First-principles data

Calculations on ZnAlPS (R3m) with LDA yield a mean electron effective mass of 0.19 electron masses.

With r2SCAN, we obtain for CaMgAgInSe4 (I-4) a mean electron effective mass of 0.19 electron masses.